Calculated properties

With GGA-PBEsol, we obtain for tellurium at the vanadium position in indium orthovanadate-V (sublattice concentration 1/4) a net spin moment of the cell of 1 μB and a largest spin moment on one atom of 0.285 μB.
With Stillinger-Weber (force field), we obtain for ordered CdSe0.5S0.25Te0.25 in Cm a volume of 28.4 Å³/atom.
Calculations on Mg2VNi9 in P4/mmm with GAM (remark: doubtful: the average over energy may be far from the value at the Fermi level itself, and can even change the other way) yield a density of states within about 0.4 eV of the Fermi level of 0.993 states/eV per atom and a spin polarisation near the Fermi level of -43.82 %.
With r2SCAN meta-GGA, we obtain for Hf substituting for Ti (6-fold site) in Ti2Ni in Fd-3m (1 in 16) a density of states within about 0.4 eV of the Fermi level of 1.178 states/eV per atom.
With vdW-DF3-opt2, we obtain for Al2 Mo1 Ru3(110) in P4/mmm (t_film = 8.4 Å) a work function of 4.96 eV.
With GGA-PBEsol, we obtain for cobalt at the rhodium position (next to 2 Rh and 6 Sn) in Rh3 Sn4 in R-3m (sublattice concentration 1/12) a density of states within about 0.4 eV of the Fermi level of 0.518 states/eV per atom.
With GGA-PBEsol, we obtain for Lu1 O6 Sc1 Y2 in P21/c (remark: without LO-TO splitting) a top optical phonon of 660 cm-1.
Calculations on Ni1 Si1 Zr1 in I4/mmm with vdW-DF-C09 (remark: doubtful: it includes the strain energy of another functional's geometry) yield an energy of formation of -0.89 eV/atom.
With GGA-PBEsol, we obtain for mercury at the aluminum position in Al1 As1 Cd1 Se1 in R3m (sublattice concentration 1/7) a substitution energy of 2.01 eV.
Calculations on RuO2 in P42/mnm with optB88-vdW yield a density of states within about 0.4 eV of the Fermi level of 0.711 states/eV per atom.
Calculations on antimony at the selenium position in Br3 Gd5 O10 Se2 in C2/m (sublattice concentration 1/4) with TASK yield a net spin moment of the cell of 71 μB and a largest spin moment on one atom of 6.752 μB.
Calculations on Mg3Sn5O8 in P4mm with r2SCAN+rVV10 yield a mean electron mass of 0.58 m_e.